First-principles data

[HSE06 hybrid DFT] KScS2 (R-3m): calculated energy band gap = 2.82 eV
[HISS] YAuP (P-6m2): calculated energy band gap = 0.00 eV